DFT results

r²SCAN+rVV10 gives NaSb7Te2 [R-3m, no. 166] an E_f of -0.1 eV atom⁻¹.
r²SCAN+rVV10 gives monoclinic GaTe [C2/m] an E_f of -0.4 eV atom⁻¹. Experimentally, it has a formation enthalpy of -0.40835 eV/atom (298 K, calorimetry).